First-principles data

r²SCAN gives Sr2Au5Zn5 in Pmmm, no. 47 a states at Fermi level with spin-orbit coupling of 0.35 per eV per atom.
r²SCAN predicts that RhAu2Zn8 in C2/m has an electrons per atom (filled shells, Rh 4d) of 8.9, a band centre from the Fermi level (filled shells, Rh 4d) of -2.34 eV, an electrons per atom (filled shells, Au 5d) of 9.8, a band centre from the Fermi level (filled shells, Au 5d) of -5.24 eV, an electrons per atom (filled shells, Zn 3d) of 10 and a band centre from the Fermi level (filled shells, Zn 3d) of -7.62 eV.